triclinic W4Ni3 (P1), Mo_W (site 2 of 4), 1/16 substitution by DFT-HSE06 (remark: doubtful: the cells may differ in a second way, such as a distortion that only some of them made, so their differences needn't come from the stated change) => ΔE_sub -0.11 eV
hexagonal CaAuAs (11-20) (P-6m2), film thickness 10.8 Å by rev-vdW-DF2 (remark: doubtful) => E_vac − EF 4.04 eV
tetragonal Nb2VO6 (P42/mnm), neutral v_Nb, supercell of 36 atoms by DFT-HSE06 (remark: not the ground state) => density of electronic states g(E) within roughly 0.4 eV on either side of the Fermi level 0.015 states/eV per atom, net spin magnetisation per cell 7 μ_B, largest local spin magnetic moment μ_spin 1.645 μ_B
trigonal ordered GaTe0.5S0.5 (P-3m1), two-dimensional crystal, 1L nanosheet by r2SCAN+D3(BJ) (remark: doubtful) => EA 3.66 eV
rhombohedral Ba2IrNiZn6 (11-20) (R-3m), film thickness 13.2 Å by DFT-PBEsol => surface energy 0.99 J/m²
Pt2NiCuAl6 (P3m1), (11-20) surface, 4.1 Å film by DFT-PBEsol => computed band-gap energy 0.00 eV
orthorhombic MnAl (100) (Pmma), film thickness 21.3 Å by DFT-HSE06 (remark: doubtful) => E_vac − EF 4.70 eV
orthorhombic ordered TaSi0.5Ge1.5 (Amm2) by DFT-PBEsol => formation energy from the elements -0.32 eV per atom
Ba3NiSb2O9 (P-3m1), neutral Cu interstitial, 30-atom cell by PBEsol+DMFT => largest lasting magnetic moment of any d shell in the paramagnetic regime 1.852 μ_B, maximum equal-time d-shell moment 1.893 μ_B
alpha-CuP2O4H4, neutral V_O (site 2 of 2), supercell of 44 atoms by PBEsol+DMFT => largest lasting magnetic moment of any d shell in the paramagnetic regime 0.905 μ_B, maximum equal-time d-shell moment 0.961 μ_B
hexagonal Ni2Sn3 (P63/mmc) by DFT-r2SCAN => computed band-gap energy 0.00 eV
orthorhombic Au3AgSn2 (100) (Cmcm), film thickness 12.0 Å by DFT-r2SCAN => E_vac − EF 4.30 eV
VNbO4 (I41/a), (001) surface, 5.1 Å film by HISS (remark: doubtful: it includes the strain energy of another functional's geometry) => surface energy 0.63 J/m²
YPd2Au8, (100) film, about 7 Å thick (on the ordered crystal's own axes), with Cu for the outermost Au by DFT-HSE06 => computed band-gap energy 0.00 eV
trigonal TiAlN2 (P3m1) by PBEsol+DMFT => largest lasting magnetic moment of any d shell in the paramagnetic regime 0.214 μ_B, maximum equal-time d-shell moment 1.406 μ_B, quasiparticle mass renormalisation 1.234
monoclinic Sr3Al2Ge4 (110) (C2/m), film thickness 15.8 Å by HSE12 => computed band-gap energy 0.00 eV